Calculated properties

Within PBEsol, Ni2In-type Mn2Sn (spin polarization neglected) is found to have a cell parameter a of 4.349 Å, a unit-cell parameter c of 4.996 Å, a crystal density of 9.278 g/cm3 and a ⟨dNN⟩ of 2.498 Å. When Mn2Sn (filled NiAs (B8) type, P63/mmc) is measured, a = 4.385, c = 5.504 Å (Mn-saturated at 475 C, X-ray diffraction).